Simulation summary

Calculations on one Ag adatom on the Ru(0001) surface biaxially compressed by 1.5% with r2SCAN+rVV10 (remark: not checked against measurements; the program warned about an electronic state) yield a hopping diffusion barrier in the easiest direction of 0.065 eV.